Calculated properties

[transition-state theory on ωB97M-V//r²SCAN+rVV10] monoclinic HfO2(001) (aminated, bridging NH2: 3.8 nm⁻², bridging OH: 3.8 nm⁻²), reaction Ru(EtCp)2 → Ru(EtCp)* + EtCp* (Ru(EtCp)2 = bis(ethylcyclopentadienyl)ruthenium), 1.06 nm² supercell, gas pressure 10 Pa (remark: r2SCAN+rVV10 missed its lab check on sticking probabilities; a lower path may exist; crowded by its periodic images; the slab has a lower form; with estimated vibrations): log10(k/s⁻¹) from the adsorbed state at 250 °C = -19.4